DFT results

Compound; Method; Remark; D(0 K) [eV]
the gas-phase dissociation SiH3(NSi2H6)⁺ → SiH2(NSi2H6) + H⁺; ωB97M-V//ωB97X-D3(BJ); not checked against measurements; 8.21
rearranged IrO₂I₂⁺ → IrO₂I⁺ + I (gas phase); ωB97M-V//ωB97X-D3(BJ); not checked against measurements; 1.49
breakup of the free negative ion BCl₃(PH₃)⁻ into BCl₂(PH₃)⁻ and Cl fragments; ωB97M-V//ωB97X-D3(BJ); not checked against measurements; 4.09
unimolecular decomposition Re(O)H⁻ → O⁻ + ReH in vacuum; ωB97M-V//ωB97X-D3(BJ); "not checked against measurements; includes a large, rough spin-orbit shift"; 6.07